At the r2SCAN+D3(BJ) level, a neutral Cu(i) center in monoclinic CdHg2S3 (C2) (24 atoms per supercell, pure elements as reference) shows a defect formation enthalpy ΔHf of 1.41 eV.

According to HSE06, a neutral V(Li) center in tetragonal Rb2NaLiTe2 (P-4m2) (24 atoms per supercell, pure elements as reference) (remark: doubtful: it includes the strain energy of another functional's geometry) has a defect formation enthalpy ΔHf of 2.75 eV.

According to PBEsol, a neutral V(Ti) center (7-fold site) in monoclinic Ti4CuSi4 (C2/m) (27 atoms per supercell, pure elements as reference) has a defect formation enthalpy ΔHf of 3.67 eV.

According to r2SCAN+SOC, a neutral Al vacancy in LaScAl2 (Fm-3m) (64-atom cell, from the pure elements) has a defect formation enthalpy ΔHf of 1.10 eV.